DFT results

Compound & Space group & Theory & Remark & Result \\
\hline
(0 1 1)-oriented Cu$_{2}$MgBa$_{2}$ surface & Immm & r2SCAN & on (011), nearest to Cu and Mg & dissociation barrier of adsorbed CO$_{2}$ (r2SCAN) 0.61 eV; energy of the CO$_{2}$ dissociation transition state with the r2SCAN functional -2.07 eV; r²SCAN co-adsorption energy of adjacent CO$_{2}$ fragments -3.17 eV \\
(10-10)-oriented MAX-phase GaTi$_{2}$N surface & - & r2SCAN & on (10−10), C next to Ga, O to Ti & dissociation barrier of adsorbed CO$_{2}$ (r2SCAN) 0.92 eV \\